Within r²SCAN, Ba2CaV2O8 [R-3m] is found to have a formation energy of -3.08 eV per atom.

Hf2Ge [I4/mcm] was studied in rev-vdW-DF2, where its lowest optical phonon at the zone centre (negative if imaginary) equals 89.90 cm⁻¹.

Within rSCAN, ZrRhNiCu [Pmmm, No. 47] (+4.5% strain applied along the [001] axis) is found to have a density of states within about 0.2 eV of the Fermi level of 0.194 states/eV per atom and a mean Fermi velocity of 4.094 10⁵ m/s.

Mo2Co3Cu [R-3m] was studied in SevenNet-l3i5 (machine-learned potential), where its elastic constant C44 equals 92.57 GPa, its Poisson's ratio (Hill average) equals 0.313, its longitudinal speed of sound in a polycrystal equals 6.246 km/s, its transverse speed of sound in a polycrystal equals 3.260 km/s and its elastic Debye temperature equals 471.0 K.